{"compound": "monoclinic Mo₃TaGe₄Si₄", "space_group": "Pm", "system": "Cᵢ[0], 24-atom supercell, referenced to the pure elements", "method": "LDA", "remark": "doubtful: it includes the strain energy of another functional's geometry", "formation energy [eV]": 2.46}
{"compound": "trigonal In₃Co₂Zr₃", "space_group": "P31m", "system": "In_Co[0], 24-atom supercell, referenced to the pure elements", "method": "GAM", "remark": "doubtful: it includes the strain energy of another functional's geometry", "formation energy [eV]": 1.06}
{"compound": "monoclinic ordered GaP₀.₃₇₅As₀.₆₂₅", "space_group": "P2", "system": "P_As[0] (site 2 of 3), 32-atom supercell, referenced to the pure elements", "method": "HSE06", "remark": "doubtful: it includes the strain energy of another functional's geometry", "formation energy [eV]": -0.11}
{"compound": "trigonal Bi₅SbTe₉", "space_group": "P3m1", "system": "Sbᵢ[0], 45-atom supercell, referenced to the pure elements", "method": "SOGGA", "remark": "doubtful: it includes the strain energy of another functional's geometry", "formation energy [eV]": 1.44}
{"compound": "V3RuRh4", "space_group": "Amm2", "system": "neutral V vacancy (site 1 of 3), 32-atom cell, from the pure elements", "method": "HSE06", "remark": "doubtful: it includes the strain energy of another functional's geometry", "formation energy [eV]": 0.37}
{"compound": "monoclinic Nb₂Hf₂CN₃", "space_group": "P2/m", "system": "V_C[0], 32-atom supercell, referenced to the pure elements", "method": "r²SCAN", "formation energy [eV]": 1.54}
{"compound": "tetragonal ordered In₀.₂Al₀.₈P₀.₄As₀.₆", "space_group": "I4̄m2", "system": "Al_As[0] (next to 2 Al and 2 In), 30-atom supercell, referenced to the pure elements", "method": "PBEsol", "formation energy [eV]": 2.96}
{"compound": "tetragonal CuRhScSi₂", "space_group": "I4̄m2", "system": "Si_Rh[0], 25-atom supercell, referenced to the pure elements", "method": "vdW-DF-C09", "remark": "doubtful: it includes the strain energy of another functional's geometry", "formation energy [eV]": 1.70}